Calculated properties

## C (space group Fd-3m), Hg on C's site, charge 0, spin 1, about C2v symmetry, nucleus: C with 4 C at 1.53 to 1.58 Å, 3.8 Å from the atom with the most spin, mean of 2 alike
r²SCAN on HSE06 geometries results
remark: in a test radical the isotropic part was over 25% off the all-electron value
isotropic HFCC for ¹³C: 6.76 MHz
axial component b of the carbon-13 hyperfine tensor (A∥ = a + 2b): 0.58 MHz

## 4H-silicon carbide, pair made of aluminum at the silicon position and beryllium at the silicon position (Al$_\text{Si}$–Be$_\text{Si}$), 4H polytype, charge -1, spin 1, on the hexagonal site of Si and the hexagonal site of Si, about C1 symmetry, nucleus: C with 2 Si at 1.84 to 1.85 Å, 1 Be at 1.85 Å and 1 Al at 2.00 Å, 3.2 Å from the atom with the most spin
HSE06 results
remark: the ground state is unsure
isotropic HFCC for ¹³C: 22.9 MHz
axial component b of the carbon-13 hyperfine tensor (A∥ = a + 2b): 18.1 MHz
site spin magnetisation (Voronoi-cell integration): 0.425 electrons
PAW-sphere s spin population of the atom: 0.014 electrons
p-orbital spin population in the atom's PAW sphere: 0.241 electrons

## monoclinic zirconia (space group P2$_1$/c), pair made of carbon at the oxygen position and carbon at the oxygen position (C$_\text{O}$–C$_\text{O}$), charge -1, spin 1/2, on the O site with 4 Zr at a mean 2.21 Å and the O site with 3 Zr at a mean 2.09 Å, about C1 symmetry, nucleus: C with 1 C at 1.44 Å and 3 Zr at 2.17 to 2.26 Å, part of the defect and with the most spin
r²SCAN on HSE06 geometries results
remark: this charge is never the stable one; in a test radical the isotropic part was over 25% off the all-electron value
isotropic HFCC for ¹³C: 44.7 MHz
axial component b of the carbon-13 hyperfine tensor (A∥ = a + 2b): 29.8 MHz

## alpha-alumina (space group R$\bar{3}$c), pair made of carbon at the aluminum position and fluorine at the oxygen position (C$_\text{Al}$–F$_\text{O}$), charge +3, spin 1/2, about C1 symmetry, nucleus: C with 3 O at 1.29 to 1.30 Å, part of the defect, 2.85 Å from the atom with the most spin
HSE06 results
isotropic HFCC for ¹³C: -0.07 MHz
axial component b of the carbon-13 hyperfine tensor (A∥ = a + 2b): 0.81 MHz
site spin magnetisation (Voronoi-cell integration): 0.001 electrons

## h-boron nitride (space group P6$_3$/mmc), pair made of carbon at the nitrogen position and a nitrogen vacancy (C$_\text{N}$–V$_\text{N}$), at the measured lattice, charge +1, spin 1/2, about Cs symmetry, nucleus: C with 3 B at 1.51 to 1.54 Å, part of the defect and with the most spin
r²SCAN on HSE06 geometries results
remark: in a test radical the isotropic part was over 25% off the all-electron value
isotropic HFCC for ¹³C: 70.6 MHz
axial component b of the carbon-13 hyperfine tensor (A∥ = a + 2b): 53.1 MHz